{"formula": "YScN2", "sg": "P4/mmm, No. 123", "case": "conduction-band electrons", "xc": "HSE06 + SOC", "highest power factor over relaxation time (300 K) [×10¹⁰ W/(m K² s)]": 9.7, "highest power factor over relaxation time (600 K) [×10¹⁰ W/(m K² s)]": 27, "highest power factor over relaxation time (900 K) [×10¹⁰ W/(m K² s)]": 48}
{"formula": "VB4O7", "sg": "Cmcm", "xc": "r2SCAN+U", "highest phonon frequency [cm-1]": 1310, "highest longitudinal phonon frequency at gamma [cm-1]": 1310, "mean phonon frequency [cm-1]": 655, "Debye temperature of the mean phonon frequency [K]": 1257, "widest phonon gap [cm-1]": 0, "zero point energy [meV/atom]": 121.8}
{"formula": "CaAgSb", "sg": "Pnma", "xc": "HSE06 + SOC", "undoped carriers of each sign (300 K) [per cm³]": 1.2e+16, "undoped carriers of each sign (600 K) [per cm³]": 8.9e+17, "undoped carriers of each sign (900 K) [per cm³]": 5e+18}
{"formula": "Na6MnO4", "sg": "P63mc, No. 186", "case": "T = 300 K", "xc": "r2SCAN+U", "cubic forces at classical thermal displacements percent of harmonic": 24, "four phonon percent of heat carrying phonons scattering": 15, "tunnelling percent of conductivity": 36}